DFT results

PBEsol ΔSCF on r2SCAN+rVV10 geometries predicts that a surface Ti atom (bonded to H and 5 N; 0.1 Å below the adsorbate-free surface's top heavy atom; one of 2 alike) beside intact adsorbed SiH3(NiPr2) on bare TiN(100) (coverage 0.86 per nm²) (remark: its lab check passed, but had no case like this; its calibration, in a metal, may not carry over) has a core-level Ti 2p3/2 binding energy (from the Fermi level, calibrated to one measured line) of 454.78 eV.

PBEsol ΔSCF on r2SCAN+rVV10 geometries gives a surface Ti atom (bonded to 7 Si, and to C of the adsorbate; 0.1 Å above the adsorbate-free surface's top heavy atom) beside intact adsorbed AlMe3 on bare TiSi2 (001) substrate (C54 phase) (coverage 0.64 per nm²) (remark: its lab check passed, but had no case like this; the thin slab distorts; the surface is metastable, as it has a lower form; its calibration, in a metal, may not carry over; a bond of the surface opens) a core-level Ti 2p3/2 binding energy (from the Fermi level, calibrated to one measured line) of 454.03 eV.